First-principles data

r²SCAN+rVV10 predicts that the reaction Si-CH3 + HF → Si-F + CH4 of one molecule with one Si-CH3 bond in porous OSG (SiCOH) with CH3/Si = 2/3 (Si27C18O45H54 cell) (pre-reactive complex, one typical scissile bond (1.84 Å), attack at Si bearing 3 O and 1 C, leaving-group C attached to 3 H and 1 Si at 110°, 111° and 112° to the scissile bond) (remark: the glass is a bond-switching model) has a distance from the attacked Si to the leaving C of 1.84 Å, a distance from the attacked Si to the molecule's F of 4.46 Å, a distance from the molecule's F to the transferred H of 0.95 Å and a distance from the leaving C to the transferred H of 4.54 Å.

r²SCAN+rVV10 gives the reaction Si-C + HF → Si-F + H-C of one molecule with one Si-C bond in amorphous SiOCN with 11 at.% H (Si40O40N18C10H14 model) (at one 1.84 Å bond picked for a low transition state, with the attacked Si bonded to 2 O, 1 N and 1 C, and the leaving C to 4 Si at angles of 96°, 103° and 119° to the bond, in the product) (remark: the glass is a bond-switching model) a distance from the attacked Si to the leaving C of 3.16 Å, a distance from the attacked Si to the molecule's F of 1.58 Å, a distance from the molecule's F to the transferred H of 3.75 Å and a distance from the leaving C to the transferred H of 1.08 Å.